LAK on r2SCAN geometries run on amorphous InGaZnO4 (cooled at 3 K/ps), O atom (bonded to 1 In and 2 Ga; 2.62 Å from the defect) at an O vacancy holding one H (charge -1; as H on metal; the missing O was bonded to 3 In; nearest metals In at 1.9 Å, In at 1.9 Å, In at 2.0 Å, Zn at 2.9 Å and Ga at 3.5 Å) (remark: such values missed their lab check; a learned potential made the glass; metals trap two of the electrons, and in HSE06 such forms are almost never as stable as charge +1; includes a lasting rearrangement of the glass) finished: quadrupole coupling C_Q of ¹⁷O = 4.86 MHz